Simulation summary

formula & method & remark & Ea relative to separately adsorbed reactants [eV] \\
\hline
the reaction CH3C(O)CC(CH)O* + O* → CH2C(O)CC(CH)O* + OH* on Mo(110) & optB88-vdW//rev-vdW-DF2 & the same calculation in rev-vdW-DF2 missed its lab check & 1.61 \\